Simulation summary

InAs:Sc (F-43m, N_Sc = 2.8×10²⁰ cm⁻³, 1.56% of In sites), periodic array of neutral dopants, at the undoped r2SCAN+rVV10 lattice, no spin-orbit coupling by LAK on r2SCAN geometries (remark: not checked against measurements) -> E<sub>V</sub>(doped) − E<sub>V</sub>(undoped) with the host cores aligned -0.031 eV, spectral weight retained by the valence band edge 97 %, Sc share of the VB edge 1.2 %, host-core-aligned shift of the conduction band minimum (CBM) with doping 0.043 eV, remaining spectral weight at the bottom of the conduction band 98 %, CBM weight on Sc 0.2 %